Simulation summary

compound, symmetry, system, method, remark, result, measured
Co3Cu2AgSn2, Pmm2, -, PET-OMat-S (machine-learned potential), -, average volume per atom 14.4 Å³ per atom, -
silica, No. 155, "Al_Si, 1-in-9 replacement", PBE, -, substitution energy E_sub 2.39 eV, -
Zr₂NbCN₂ (010), No. 44, 9.0 Å slab, PBEsol, doubtful, density of states N(E) averaged over approximately EF ± 0.2 eV 0.398 states/eV per atom, -
zincblende boron phosphide (110), -, 9.6 Å slab, r²SCAN, -, ionisation energy 5.78 eV, -
indium bismuthide (100), No. 129, 9.9 Å slab, WC, -, density of states N(E) averaged over approximately EF ± 0.2 eV 0.413 states/eV per atom, -
Pd₂GeSi, No. 31, -, PBE, -, average volume per atom 15.8 Å³ per atom, -
magnesium oxide (001), -, 8.4 Å slab, WC, -, computed lowest direct band-gap energy E_dir 3.674 eV, "bulk MgO (magnesia, Fm-3m): band gap = 7.8 eV"
LiAlS2, P3m1, "(11-20) surface, 5.6 Å film", PBEsol, -, ionisation energy 6.33 eV, -
C15 TiCo₂, No. 227, "neutral V_Co, supercell of 24 atoms", r²SCAN, -, average outward displacement of the defect's nearest neighbors -0.109 Å; max. displacement of host atoms 0.119 Å, -
CdHgZn₃S₅ (11-20), No. 160, 3.9 Å slab, PBE, -, computed lowest direct band-gap energy E_dir 2.729 eV, -
PdPt₃Ge₂Si₂, No. 6, -, MACE-MPA-0 (machine-learned potential), -, polycrystalline transverse sound velocity 2.117 km s⁻¹; θD from the mean sound velocity 281.8 K, -
aluminum phosphide, -, "(110)-oriented film, thickness ~8 Å, As replacing the outermost P atoms", PBE, -, computed lowest direct band-gap energy E_dir 1.662 eV, -
RuIr (11-20), No. 187, 5.5 Å slab, PBE, -, surface energy per unit area 3.25 J/m^2, -
Ta₃NbC₄, No. 166, "neutral V_C (next to 3 Nb and 3 Ta), supercell of 32 atoms", PBE, -, average outward displacement of the defect's nearest neighbors 0.060 Å; max. displacement of host atoms 0.065 Å, -
yttrium cobaltite (11-20), No. 167, 5.3 Å slab, PET-OMAD-S (machine-learned potential), -, surface energy per unit area 1.22 J/m^2, -
TiNb₂MoSi₈, No. 21, -, PBEsol, -, incompressibility 180 GPa, -
A15 Ti₃Ir, No. 223, "neutral Ti_Ir, supercell size: 32 atoms, chemical potential limit: Ti-rich", rev-vdW-DF2, doubtful: it includes the strain energy of another functional's geometry, E_f 0.59 eV, -
BiSbTe₃, -, "neutral Bi_Te (next to 2 Bi and 1 Sb) in a sheet, supercell size: 20 atoms, reference: pure elements", PBE+D3(BJ), doubtful: it includes the strain energy of another functional's geometry, E_f 1.12 eV, -
SnSb₂Se₂Te₂, No. 160, -, LAK, -, computed lowest direct band-gap energy E_dir 0.280 eV, -
TiMo₃Te₈, No. 6, "isolated sheet, 1-layer-thick film", r²SCAN+rVV10, doubtful, vacuum work function 5.05 eV, -
zinc telluride, No. 186, "neutral Zn_Te (site 1 of 2), supercell of 32 atoms", PBEsol, -, computed occupied-unoccupied gap 0.000 eV, -
ZrTiN2, R-3m, "neutral Zr vacancy, 28-atom cell", PBE+U, -, density of states N(E) averaged over approximately EF ± 0.4 eV 0.283 states/eV per atom, -
Cd2SSe, R-3m, "(11-20) surface, 7.9 Å film", PBE+D4, -, electron affinity 4.91 eV, -
Al2NP, R3m, -, PBE, -, ΔHf -0.65 eV/atom, -